Simulation summary

| Crystal | Case | Functional | Remark | E$_{TS}$ relative to the separated reactants [eV] | E$_a$ from the adsorbed state [eV] |
|---|---|---|---|---|---|
| a-SiO$_2$ with an OH site density of 4.1 sites/nm² | reaction [C4H10O3P]* + Ru(dmbd)(CO)3 → [C4H10O3P]Ru(dmbd)(CO)2* + CO (Ru(dmbd)(CO)3 = tricarbonyl(2,3-dimethylbutadiene)ruthenium) at a full inhibitor layer of butylphosphonic acid (bound by BuPO3H2 + OH* → PC4H10O3* + H2O; 3.4 per nm²), 1.45 nm² surface unit cell | HSE06-D3(BJ)//r2SCAN+rVV10 | not checked against measurements; an unconfirmed saddle; one patch of a glass that a learned potential made; the slab has a lower form | 0.93 | 1.69 |